First-principles data

r2SCAN with spin-orbit coupling, by independent particles and with the shift to HSE06's gap predicts that orthorhombic Cl1 Sc1 Te1 (space group Pmmn) (gap: HSE06, wavelength: 589, thickness: 500) (remark: rough) has an absorption coefficient at 589 nm with spin-orbit coupling of 7.52 per μm.